hexagonal BaAgP(0001)/wurtzite-stannite Cu2HgSiSe4(010)
functional: r2SCAN+rVV10
work of separation: 0.66 J/m²
shortest distance across: 3.21 Å
interface dipole: -2.94 eV

tetragonal NbAs(103)/orthorhombic perovskite YScO3(100)
functional: r2SCAN+rVV10
remark: this method failed a lab check: work of separation
work of separation: 1.07 J/m²

a-Ti0.8P0.2O2.1/Ge stack
functional: dielectric-dependent PBE0
remark: a learned potential made the glass; this method failed its lab check
calculated insulator gap: 5.349 eV

amorphous Ga0.7Sc0.3O1.5 on GaN
functional: dielectric-dependent PBE0
remark: a learned potential made the glass
calculated insulator gap: 5.140 eV

sodalite-type Ca4Al6O13(100) with a tetragonal Sr2ZnN2(001) overlayer
functional: r2SCAN+rVV10 with HSE06 band edges
valence offset (film less substrate): 3.78 eV
conduction offset (film less substrate): -0.20 eV

monoclinic B4C(010)/cubic ScPtSb(110)
functional: r2SCAN+rVV10
work of separation: 2.65 J/m²
shortest distance across: 2.12 Å
interface dipole: 0.32 eV

amorphous La2Sn2O7 on 4H-SiC
functional: dielectric-dependent PBE0
remark: a learned potential made the glass
calculated insulator gap: 4.462 eV

hexagonal Be(0001)/cubic RbHgF3(110)
functional: r2SCAN+rVV10
shortest distance across: 1.50 Å
interface dipole: 0.26 eV

tetragonal InGaSb2(100) [zincblende (110)]/cubic ZnAl2O4(110)
functional: r2SCAN+rVV10
work of separation: 0.81 J/m²
shortest distance across: 1.88 Å
interface dipole: -0.41 eV

P-421m BaTe3(100) on P63/mmc SrIn2P2(10-10)
functional: r2SCAN+rVV10
work of separation: 0.38 J/m²
shortest distance across: 2.86 Å
interface dipole: 1.12 eV

cubic GaAs(111)B with an orthorhombic ZrPtGe(001) overlayer
functional: r2SCAN+rVV10 with HSE06 band edges
remark: this method failed a lab check: a barrier's change between two metals on one substrate
electron barrier: 0.87 eV
hole barrier: 0.44 eV

HfNI on Mo0.5W0.5Se2
functional: r2SCAN+rVV10 with HSE06 band edges
remark: this method failed a lab check: barrier for holes
hole barrier from the lower sheet into the upper: -0.194 eV

tetragonal AlInP2(100) [zincblende (110)]/2H delafossite AgAlO2(10-10)
functional: r2SCAN+rVV10
work of separation: 1.13 J/m²
shortest distance across: 1.81 Å
interface dipole: 0.81 eV

TiN on CdTe(001)
functional: r2SCAN
interface energy: 1.19 J/m²

interface of GaP0.0625As0.9375 with Ga0.8125Al0.1875As (substrate: GaAs(001))
functional: HSE06 with spin–orbit coupling
electron barrier from the first layer into the second: 0.099 eV
hole barrier from the first layer into the second: 0.081 eV
calculated first layer's gap: 1.354 eV
calculated second layer's gap: 1.534 eV

MoTe2 on PtS2
functional: r2SCAN+rVV10 with HSE06 band edges
remark: this method failed a lab check: barrier for holes
hole barrier from the lower sheet into the upper: -1.665 eV

Os(0001) bonded to TaN-terminated Ta2N(−12−11)
functional: r2SCAN+rVV10
work of separation: 5.12 J/m²
work of adhesion (at most twice the metal's surface energy): 5.12 J/m²
contact angle: 66 degrees
spacing: 2.18 Å

hexagonal WN(10-10)/monoclinic SrBi2O4(100)
functional: r2SCAN+rVV10
remark: this method failed a lab check: work of separation
work of separation: 0.51 J/m²

cubic CdTe(110) with an orthorhombic YSi(111) overlayer
functional: r2SCAN+rVV10 with HSE06 band edges
remark: this method failed a lab check: a barrier's change between two metals on one substrate
electron barrier: 0.24 eV
hole barrier: 1.05 eV

Sn in place of Ge or Si at the interface of PtSi(110) on Si0.5Ge0.5(111), 1.25×10¹⁴ per cm²
functional: HSE06
remark: an idealized interface; the same calculation in r2SCAN failed its lab check
segregation energy (from the interior of Si0.5Ge0.5): -0.39 eV
segregation energy (from the interior of PtSi): -0.70 eV
partition energy (inside PtSi less inside Si0.5Ge0.5): 0.31 eV

Ni with Pb in solid solution (900 K)
functional: r2SCAN
free energy of segregation to grain boundaries: -1.082 eV
segregation energy at the deepest site: -1.437 eV
volume added per dissolved atom: 11.766 Å³

W with Se in solid solution (800 K)
functional: r2SCAN
free energy of segregation to grain boundaries: -1.751 eV
segregation energy at the deepest site: -2.817 eV
volume added per dissolved atom: 0.058 Å³

S_Si at the NiSi2(110)/Si(110) interface, impurity sheet density 0.8×10¹⁴ cm⁻²
functional: r2SCAN
remark: an idealized interface; this method failed its lab check
segregation energy (from the interior of Si): -1.28 eV
segregation energy (from the interior of NiSi2): -1.14 eV
shift of the electron barrier (doped less clean): -0.05 eV

interface of Al0.375In0.625As with Ga0.5625In0.4375Sb (substrate: GaSb(001))
functional: HSE06 with spin–orbit coupling
electron barrier from the first layer into the second: 0.316 eV
hole barrier from the first layer into the second: -0.788 eV
calculated first layer's gap: 0.798 eV
calculated second layer's gap: 0.326 eV

Ni(001) bonded to RuO2(110)
functional: r2SCAN+rVV10
spacing: 1.24 Å

cubic CdS(100)/chalcopyrite CuAlTe2(001), lattice match 3
functional: r2SCAN+rVV10
work of separation: 1.92 J/m²
shortest distance across: 2.30 Å
interface dipole: 0.39 eV

Al(001) bonded to Sr-terminated SrHfO3(101)
functional: r2SCAN+rVV10 with HSE06 band edges
electron barrier: 1.06 eV

Fm-3m TbTe(100) on P-3m1 SnS2(0001)
functional: r2SCAN+rVV10
remark: this method failed a lab check: work of separation
work of separation: 1.72 J/m²

CaF2-type NiSi2(110)/hexagonal YSi2(10-10)
functional: r2SCAN+rVV10
work of separation: 1.51 J/m²
shortest distance across: 2.22 Å
contact potential: 0.04 eV

Y substituting for Ni at the type-B NiSi2(111)/Si(111) interface, impurity sheet density 1.95×10¹⁴ cm⁻²
functional: HSE06
remark: another sort of site lies lower; a lone dopant may differ; an idealized interface; the same calculation in r2SCAN failed its lab check
energy relative to the main interface site (as an interstitial, in the interface): -0.66 eV
energy relative to the main interface site (in place of Ni, in the second atomic layer of NiSi2): -0.02 eV
energy relative to the main interface site (in place of Ni, in the interior of NiSi2): 2.83 eV

CuAu-I-type MnPt(101)/orthorhombic NdRhO3(011)
functional: r2SCAN+rVV10
shortest distance across: 1.90 Å
interface dipole: 1.50 eV

Ru(11-20)–1L-ZrNCl interface
functional: r2SCAN+rVV10
unrelaxed work of separation: 0.845 J/m²
spacing: 2.455 Å
work function of the contact: 4.405 eV
change of vacuum level on adding the sheet: 0.227 eV